Computed values

amorphous Si58Zr24Al18 oxide by r²SCAN with HSE06's shift (remark: a learned potential made the glass) => computed Tauc gap 5.82 eV, refractive index at 633 nm 1.646
amorphous TiSiOx (Ti:Si = 54:46) by r²SCAN with HSE06's shift (remark: a learned potential made the glass) => computed Tauc gap 4.42 eV, refractive index at 633 nm 1.875
amorphous In0.39Sn0.39Ge0.22Ox by r²SCAN with HSE06's shift (remark: a learned potential made the glass) => computed Tauc gap 2.49 eV, refractive index at 633 nm 2.011
amorphous B0.7P0.3Ox by r²SCAN with HSE06's shift (remark: a learned potential made the glass) => computed Tauc gap 7.52 eV, refractive index at 633 nm 1.510
amorphous Ba0.4Zr0.34Si0.26Ox by r²SCAN with HSE06's shift (remark: a learned potential made the glass) => computed Tauc gap 5.46 eV, refractive index at 633 nm 1.850
amorphous tin gallium indium oxide (Ga/(Sn+Ga+In) = 0.28, In/(Sn+Ga+In) = 0.12) by r²SCAN with HSE06's shift (remark: a learned potential made the glass) => computed Tauc gap 2.36 eV, refractive index at 633 nm 2.045
amorphous aluminum silicon boron oxynitride (Al0.53Si0.25B0.22O1.264N0.241) by r²SCAN with HSE06's shift (remark: a learned potential made the glass) => computed Tauc gap 5.95 eV, refractive index at 633 nm 1.665
amorphous Hf0.38Zr0.29La0.21Al0.12Ox by r²SCAN with HSE06's shift (remark: a learned potential made the glass) => computed Tauc gap 5.40 eV, refractive index at 633 nm 2.062
amorphous Ta0.62Ba0.38Ox by r²SCAN with HSE06's shift (remark: a learned potential made the glass) => computed Tauc gap 5.10 eV, refractive index at 633 nm 1.922
amorphous Si0.58Al0.37B0.05Ox by r²SCAN with HSE06's shift (remark: a learned potential made the glass) => computed Tauc gap 6.52 eV, refractive index at 633 nm 1.511
amorphous LaAlOx (La:Al = 66:34) by r²SCAN with HSE06's shift (remark: a learned potential made the glass) => computed Tauc gap 5.37 eV, refractive index at 633 nm 1.955
amorphous Hf0.75Sc0.25Ox by r²SCAN with HSE06's shift (remark: a learned potential made the glass) => computed Tauc gap 5.42 eV, refractive index at 633 nm 2.086
amorphous Al48Y39Hf13 oxide by r²SCAN with HSE06's shift (remark: a learned potential made the glass) => computed Tauc gap 5.83 eV, refractive index at 633 nm 1.881
amorphous silicon boron oxynitride (Si0.78B0.22O1.351N0.359) by r²SCAN with HSE06's shift (remark: a learned potential made the glass) => computed Tauc gap 5.44 eV, refractive index at 633 nm 1.581
amorphous Ta0.55Nb0.39Zr0.06Ox by r²SCAN with HSE06's shift (remark: a learned potential made the glass) => computed Tauc gap 4.35 eV, refractive index at 633 nm 2.111
amorphous Hf0.84Zn0.16Ox by r²SCAN with HSE06's shift (remark: a learned potential made the glass) => computed Tauc gap 5.36 eV, refractive index at 633 nm 2.092
amorphous Nb72Ta28 oxide by r²SCAN with HSE06's shift (remark: a learned potential made the glass) => computed Tauc gap 4.26 eV
amorphous Te0.45Ge0.21Se0.21As0.13 by r²SCAN with HSE06's shift (remark: a learned potential made the glass; this method failed a lab check: Tauc gap, between like materials) => computed Tauc gap 0.815 eV
amorphous Ge0.33Sb0.28Se0.23S0.16 by r²SCAN with HSE06's shift (remark: a learned potential made the glass; this method failed a lab check: Tauc gap, between like materials) => computed Tauc gap 0.525 eV
amorphous Si13Te87 oxide by r²SCAN with HSE06's shift (remark: a learned potential made the glass) => computed Tauc gap 3.61 eV, refractive index at 633 nm 2.108
amorphous titanium hafnium oxide (Hf/(Ti+Hf) = 0.09) by r²SCAN with HSE06's shift (remark: a learned potential made the glass) => computed Tauc gap 4.00 eV, refractive index at 633 nm 2.383
amorphous La0.83Si0.12Al0.05Ox by r²SCAN with HSE06's shift (remark: a learned potential made the glass) => computed Tauc gap 5.14 eV, refractive index at 633 nm 2.009
amorphous Ta0.72Hf0.18Al0.1Ox by r²SCAN with HSE06's shift (remark: a learned potential made the glass) => computed Tauc gap 4.84 eV, refractive index at 633 nm 2.023
amorphous aluminum barium oxynitride (Al0.56Ba0.44O0.884N0.264) by r²SCAN with HSE06's shift (remark: a learned potential made the glass) => computed Tauc gap 3.56 eV, refractive index at 633 nm 1.887